Simulation summary

Ni5CoFe2 (space group Cmmm) by r2SCAN -> magnetization M 1.4 μB per atom
CuK2Br3 (space group Pnma), neutral bromine vacancy defect (Vac_{Br}) (site 1 of 3), 48-atom supercell by r2SCAN+D3(BJ) -> total spin moment per cell 1 Bohr magnetons, largest local magnetic moment (spin contribution) 0.177 Bohr magnetons
GaZn2Ti3 (space group Cmmm), (1 0 0) face, t_film = 4.0 Å by r2SCAN+SOC (remark: doubtful: it includes the strain energy of another functional's geometry) -> surface formation energy 1.8 J/m²
GaAl5As6 (space group P-4m2) by mTASK -> median ħω of optical transitions 6.056 eV
Mo6W3NbTa2 (space group Immm), (0 0 1) face, t_film = 6.7 Å by HSEsol (remark: doubtful: it includes the strain energy of another functional's geometry) -> surface formation energy 3.7 J/m²
BaPb3Mg2F12 (space group Amm2) by PBEsol -> V/N 14 Å^3/atom
CrFr2Se2 (space group Ibam), iron substituting for chromium (Fe_{Cr}), 1 of 6 replaced by HSE06 -> total spin moment per cell 24 Bohr magnetons, largest local magnetic moment (spin contribution) 3.576 Bohr magnetons
PbMnTeO6 (space group P312), (11-20) face, t_film = 5.1 Å by HISS (remark: not the ground state) -> theoretical energy gap 3.2 eV